Calculated properties

orthorhombic ZrAuInTe3 (Cmcm, No. 63), (010) facet, 7.5 Å film by DFT (PBEsol) => surface energy σ 0.15 J/m2
monoclinic Hg3S2Se (Cc, No. 9), (010) facet, 19.0 Å film by SevenNet-l3i5 (machine-learned potential) => surface energy σ 0.13 J/m2
cubic In2RhIr (Fm-3m, No. 225), (110) facet, 9.1 Å film by PET-MAD-S 1.6 (machine-learned potential) => surface energy σ 1.32 J/m2
hexagonal GaCoY (P-62m, No. 189), (10-10) facet, 17.9 Å film by SevenNet-0 (machine-learned potential) => surface energy σ 1.23 J/m2